First-principles data

rev-vdW-DF2 predicts that Ti in place of one Al atom 5.8 Å below the Al-terminated RuAl(100) surface has a height of Ti relative to the top atomic plane of the clean surface of -5.78 Å, an off-site displacement of Ti of 0.01 Å, a nearest-neighbor Ti–Ru distance of 2.61 Å, a nearest-neighbor Ti–Al distance of 2.98 Å, a Bader effective charge of Ti of 1.33 e and a largest shift in a host atom's position of 0.04 Å. HSE06 ΔSCF on r²SCAN+rVV10 geometries gives a C atom (in CH3; bonded to 3 H, and to Ga of the surface) of reacted InMe3 (split into C2H6In (on As) and CH3 (on Ga)) on bare GaAs(110) surface (adsorbate coverage of 0.74 per nm²) (remark: not checked against measurements; other products may be lower) a C 1s BE shift relative to C coordinated to 3 H and one In in trimethylindium (TMI) vapor of -1.39 eV. RPBE//rev-vdW-DF2 predicts that the reaction RhO(EtCp)* → RhO* + (EtCp)* on Rh(211) (remark: this method puts whole depositions too far uphill; a bond is so stretched that an adsorbate may be little more than its pieces) has a reaction energy with each species adsorbed separately of -0.16 eV. ωB97M-V//PBE0-D3(BJ) predicts that the gas-phase reaction Sn(OtBu)4 + H2S → Sn(OtBu)3(SH) + tBuOH (remark: not checked against measurements; the barrier from the reactants' complex may be much higher) has a one-step barrier height in enthalpy at 298 K with respect to the free reactants of 30.5 kJ mol⁻¹, a single-step activation free energy from separated reactants at 298 K and 1 bar of 78 kJ mol⁻¹, a single-step activation free energy from separated reactants at 500 K and 1 bar of 110 kJ mol⁻¹ and a single-step activation free energy from separated reactants at 700 K and 1 bar of 141 kJ mol⁻¹. DFT-HSE06 predicts that O-vacancy defect near the interface of an amorphous HfO$_{2}$ film on amorphous InGa$_{3}$Zn$_{2}$O$_{8}$ (2.6 Å from interface 2 in a-InGa$_{3}$Zn$_{2}$O$_{8}$, coordinated by 1 Ga, 1 In and 1 Zn) (remark: one site in one model) has a total spin magnetization in charge state +2 of 0.00 μB and a smallest Zn-In spacing across the vacancy for defect charge +2 of 3.68 Å. DFT (LDA) gives B3-type Al$_{0.75}$Sc$_{0.25}$N with Gd at 12.5% cation-site occupancy (cell and ions relaxed to zero stress, single Al$_{30}$Sc$_{12}$Gd$_{6}$N$_{48}$ SQS cell) (remark: the same calculation in HSE06 missed its lab check; 4f levels left out) a calculated electronic band gap (counting any defect levels) of 2.48 eV. HISS predicts that O-site vacancy in the amorphous phase of In$_{2}$O$_{3}$ (average over sites) (remark: a learned potential made the glass; not checked against measurements; leaves out sites that trap nothing, so probably too deep for the whole film; some of its traps are shallow in r2SCAN, and may ionise in a larger cell) has a (+2/0) defect level below the bottom of the conduction band of -0.29 eV, a depth of the ε(+2/0) transition level below the CBM, after any downhill hop at each charge of -0.53 eV and a (+2/0) level depth below E$_{C}$, both charge states fixed at one site of -0.18 eV. rev-vdW-DF2 predicts that dissociation of adsorbed CH$_{4}$ into CH$_{3}$* and H* on Si-terminated NiSi$_{2}$(111) (remark: not checked against measurements) has a reaction energy with each species adsorbed separately of -0.41 eV. DFT-PBEsol predicts that the Co monomer on Cu(111) with a quarter of the first-layer atoms replaced by Al (remark: not checked against measurements; the added element's arrangement is assumed) has a lowest hopping diffusion barrier of 0.110 eV. DFT-r2SCAN gives ZrO$_{2}$ in the polar orthorhombic Pca2_1 structure with Si replacing 6.25% of the cations, the dopants filling adjacent (001) cation planes of the polar phase in turn (fully relaxed (zero stress), Zr$_{30}$Si$_{2}$O$_{64}$ supercell, single ferroelectric domain, Voigt axes 1 ∥ long lattice vector and 3 ∥ P counted from fluorite) (remark: not checked against measurements) a C$_{44}$ of 72 GPa, a C$_{55}$ of 45 GPa and a C$_{66}$ of 90 GPa. RPBE on rescaled rev-vdW-DF2 geometries predicts that the Br_Ir defect 4.4 Å below the Ir(111) surface (remark: the same calculation in rev-vdW-DF2 missed its lab check on pure metals) has a reaction energy for substituting Br for Ir, consuming HBr(g) and yielding ½ H$_{2}$(g) and Ir(s) of 5.33 eV. RPBE//r²SCAN+rVV10 gives the reaction 1/2 H2(g) → H(surface) on initially bare amorphous InGaZnO4, after adsorbing 12.0 H per nm² (1.16 nm² cell) (remark: not checked against measurements; a rebuilt layer, which a real surface needn't reach; one patch of a glass that a learned potential made) an average reaction energy from zero to this coverage of -0.29 eV and a mean energy change of the reaction on going from 6.9 nm⁻² to this coverage of -0.13 eV. harmonic transition-state theory on optB88-vdW//rev-vdW-DF2 predicts that H transfer from adsorbed CH$_{3}$CH$_{2}$CH$_{2}$ to the Ni/Si-terminated NiSi(010) surface (unit cell with b < a < c) to give CH$_{3}$CHCH$_{2}$* and H* (remark: the same calculation in rev-vdW-DF2 missed its lab check on barriers) has a log₁₀ of the forward rate constant k$_{f}$ (s⁻¹) at 200 °C of 1.7, a log₁₀ of the forward rate constant k$_{f}$ (s⁻¹) at 300 °C of 3.8, a log₁₀ of the forward rate constant k$_{f}$ (s⁻¹) at 400 °C of 5.2 and a lg(k$_{rev}$/s⁻¹) at 300 °C, site-normalised, unit coverages of -0.1. r²SCAN on r²SCAN+rVV10 geometries gives a Ga atom (bonded to 3 C, and to 3 Mo of the surface) of intact adsorbed GaEt3 on Mo(110) (clean surface) (adsorbate coverage of 0.89 per nm²) (remark: at best metastable, as a reacted form is lower) a Ga Bader charge (ground state) of 0.80 e, a Bader charge of Ga with the core hole (hole charge included) of 0.83 e and a core-hole-induced increase in the adsorbate's Bader electron count (overestimates CT) of 0.83. ωB97M-V//ωB97X-D3(BJ) predicts that gaseous RuEt (name: ethylruthenium) (remark: not checked against measurements; a species has a lower, rearranged form) has an ionisation energy (vertical) of 7.31 eV and an adiabatic IP (cation undergoes rearrangement) of 6.53 eV. DD-RSH-CAM gives substitutional antimony on the niobium site ($\mathrm{Sb_{Nb}}$) in B-Nb$_{2}$O$_{5}$ (remark: this charge state isn't settled) a nearest-neighbor Sb-O distance (charge state +2) of 1.87 Å, a displacement of Sb from the lattice site in charge state +2 of 0.19 Å, a nearest-neighbor Sb-O distance (charge state +1) of 1.93 Å, a displacement of Sb from the lattice site in charge state +1 of 0.25 Å, a nearest-neighbor Sb-O distance (charge state 0) of 1.90 Å and a displacement of Sb from the lattice site in charge state 0 of 0.14 Å. RPBE//rev-vdW-DF2 gives H scission step BH$_{2}$OC(CH$_{3}$)(CHC(CH$_{3}$)(O))* → BHOC(CH$_{3}$)(CHC(CH$_{3}$)(O))* + H* on the (0001) facet of Ru (remark: not checked against measurements) a reaction energy with each species adsorbed separately of -0.23 eV. transition-state theory on r²SCAN+rVV10 predicts that the reaction Mg-O + H2O → Mg-OH + H-O of one molecule with one Mg-O bond in amorphous MgAl2O4 (at one 2.08 Å bond picked as typical, with the attacked Mg bonded to 5 O, and the leaving O to 1 Al and 3 Mg at angles of 89°, 109° and 128° to the bond) (remark: not checked against measurements; a learned potential made the glass; other bonds change too; the search is unsure in glasses with a metal; includes the molecule's move from another atom, where it may react more easily; no tunnelling or back reaction) has a log10 rate coefficient (s⁻¹, molecule already at the bond, 400 °C) of 7.5 and a log10 rate coefficient (s⁻¹, molecule already at the bond, 900 °C) of 9.9. DFT-HSE06 predicts that an iridium interstitial ($\mathrm{Ir_{i}}$) in 4H-SiC (P6$_{3}$mc, No. 186) (overall spin moment 0 μB when the defect charge is +3, 1 μB when it is +2) (remark: one charge is never the lowest (negative U); the carrier changes its orbital on the way; from an extrapolated curve; such barriers missed their lab check, and real ones can be far lower) has a classical thermal barrier for electron capture from the 1D configuration-coordinate model, starting charge state +3 of 1.90 eV. LAK on r²SCAN geometries gives an In atom (bonded to 5 O and 1 H; to 6 O without the defect; 2.30 Å from the defect) at an O vacancy holding one H (charge +1; as H on metal; the missing O was bonded to 4 In; nearest metals In at 2.0 Å, In at 2.3 Å, In at 2.6 Å, In at 2.6 Å and In at 3.5 Å) in a-InGaZnO (In:Ga:Zn = 4:1:1) (remark: such values missed their lab check, which had only other elements; a learned potential made the glass) a ¹¹⁵In C_Q of 121 MHz. DFT-r2SCAN gives an O atom (bonded to 2 Ga and 1 Zn; 3.35 Å from the defect) at an O vacancy (charge +2; the missing O was bonded to 1 In, 1 Ga and 1 Zn; nearest metals Zn at 2.4 Å, In at 2.9 Å, Ga at 3.2 Å, Ga at 3.3 Å and Ga at 3.4 Å) in a-InGaZnO (In:Ga:Zn = 1:3:2) (remark: not checked against measurements; a learned potential made the glass; without the cell's charged background, about 0.2 eV higher per unit of positive charge; with the core hole its sign may differ) an initial-state O 1s core-level binding energy shift relative to the O average in the defect-free film of 0.13 eV and an O 1s binding energy shift in the initial-state approximation, relative to the same atom without the defect of -0.09 eV. B2GP-PLYP-D3(BJ)//ωB97X-D3(BJ) predicts that the gas-phase ion-pair formation e⁻ + GaMe2Cl → GaMeCl⁺ + CH3⁻ + e⁻ (remark: not checked against measurements) has a 0 K thermochemical threshold energy of 10.14 eV. HSE06 ΔSCF gives an O atom (bonded to 1 Si at 1.63 Å and 1 Ti at 1.78 Å with an angle of 170°; bonded to the added Ti; 0.6 Å into the amorphous SiO2 from the interface) at Ti on Hf's site (charge 0; 0.4 Å into the amorphous HfO2 from the interface) in a stack of a-HfO$_{2}$-coated a-SiO$_{2}$ (remark: atoms' shifts narrowly missed their lab check; one small model of the interface) an O 1s core-level shift relative to the same atom in the defect-free structure of -0.27 eV. ωB97M-V//ωB97X-D3(BJ) predicts that the gas-phase reaction Hf(CH3O)(MeCp)2(CH3) + SiH3OH → Hf(OSiH3)(CH3O)(MeCp)(CH3) + MeCpH (second reactant: a molecular model of a lone silanol, in its smallest model; surface modeled: silica; MeCpH: 1-methylcyclopentadiene) has an Eckart tunneling correction factor for the highest transition state at 100 °C of 2.8, an Eckart tunneling correction factor for the highest transition state at 200 °C of 1.8, an Eckart tunneling correction factor for the highest transition state at 300 °C of 1.5 and an Eckart tunneling correction factor for the highest transition state at 400 °C of 1.3.